Calculated properties

- Cu1 Ge4 O12 Tb2 (P-1), 600 K: r²SCAN 3rd-order/2nd-order force ratio in percent for thermal displacements with classical statistics 21, % of heat-carrying phonon scattering from 4ph processes 24, wave-like tunneling share of κL in percent 26
- P1 Pr1 S4 (I4_1/acd): r²SCAN vibrational free energy F_vib at T = 50 K 46 meV/atom, vibrational free energy F_vib at T = 100 K 43 meV/atom, vibrational free energy F_vib at T = 200 K 27 meV/atom, vibrational free energy F_vib at T = 298 K 2 meV/atom, vibrational free energy F_vib at T = 600 K -114 meV/atom, vibrational free energy F_vib at T = 1000 K -326 meV/atom